At the PBEsol+D3 level, vacancy-ordered double perovskite Rb₂SeBr₆ [Fm3̄m] (under 8 GPa) (remark: doubtful) shows a reciprocal of the direction-averaged inverse hole effective mass of 0.721 m_e.
According to PET-OMat-S (machine-learned potential), K5CuBi2 [R-3m] has a volume of 39 Å3/atom.
At the HSE06 level, a nanosheet of C₃NH₅Cl shows an E_vac − E_VBM of 7.5 eV.
According to r²SCAN, calcium cobalt fluoride (CaCoF₅) [Immm] has a volume of 15 Å3/atom.
At the HSE06 level, CuMnO2 [P-1] (+2% uniaxial strain along [100], other dimensions held) shows a magnetic moment of 0.0 μ_B/atom.
According to HSE06, the Sc-Pt-In compound Sc₃Pt₂In [P4/mmm] has an average DOS within approximately ±0.2 eV of the Fermi level of 0.371 states/eV per atom.
According to r²SCAN, Ni3Cu2Ga [Cmmm] (+2% uniaxial strain along [001]) has an average DOS within approximately ±0.2 eV of the Fermi level of 0.555 states/eV per atom, an energy relative to the unstrained structure of 0.893 meV atom⁻¹ and a uniaxial stress (+ tensile, − compressive) of 1.245 GPa.
According to GW (G₀W₀@r2SCAN), ordered Hg₀.₂₅Zn₀.₇₅S [P3m1] (-1% (0001) biaxial strain) has a computed min. direct gap of 1.885 eV.